Q: What does DFT-PBEsol give for the (100) surface plane of tetragonal Al$_3$PAs$_2$ [I$\bar{4}$m2, no. 119] (t$_{film}$ = 3.9 Å)?
A: The electron affinity is 3.94 eV.

Q: What does DFT-PBEsol give for the (110) surface plane of tetragonal Pb$_5$SSe$_4$ [I4/mmm, no. 139] (t$_{film}$ = 6.1 Å)?
A: The electron affinity is 3.23 eV.

Task: estimate the DFT-PBEsol result for the (100) surface of Li2HfO3 [C2/m] (4.7 Å film).
Answer: electron affinity 1.85 eV

Q: What does PBE+D3(BJ) give for the (11$\bar{2}$0) surface plane of rhombohedral lithium aluminum disulfide [R3m, no. 160] (t$_{film}$ = 7.6 Å)?
A: The electron affinity is 3.67 eV.

Task: estimate the DFT-PBEsol result for the (010) surface plane of orthorhombic SrTaNO$_2$ [Pmc2$_1$, no. 26] (t$_{film}$ = 11.5 Å).
Answer: electron affinity 3.67 eV

Q: What does DFT-PBEsol give for the (100) surface plane of monoclinic Ge$_4$Si [C2/m, no. 12] (H-passivated thin film, t = 11.5 Å)?
A: The electron affinity is 3.65 eV.

Task: estimate the HSE06@PBE result for a sheet of trigonal Ga$_2$SeS [P3m1, no. 156] (3-layer-thick film) (remark: doubtful).
Answer: electron affinity 4.20 eV

Task: estimate the DFT-PBEsol result for the (110) surface plane of zinc blende SiGe (H-passivated thin film, t = 9.8 Å).
Answer: electron affinity 3.49 eV

Task: estimate the HSE06@PBE result for the (11$\bar{2}$0) surface plane of hexagonal yttrium oxysulfide (t$_{film}$ = 3.8 Å).
Answer: electron affinity 1.94 eV

Q: What does DFT-PBEsol give for the (110) surface plane of tetragonal copper aluminum ditelluride [I$\bar{4}$2d, no. 122] (t$_{film}$ = 4.2 Å)?
A: The electron affinity is 3.74 eV.

Q: What does PBE+D3(BJ) give for a sheet of rhombohedral Sb$_2$SeTe$_2$ [R3m, no. 160] (3-layer-thick film) (remark: doubtful)?
A: The electron affinity is 5.13 eV.

Q: What does DFT-PBEsol give for a (10-10) film of gallium aluminum nitride GaAl$_5$N$_6$ (t$_{film}$ ≈ 9 Å, surface ∥ parent {11-20}_hex, Sc replacing the outermost Al)?
A: The electron affinity is 1.74 eV.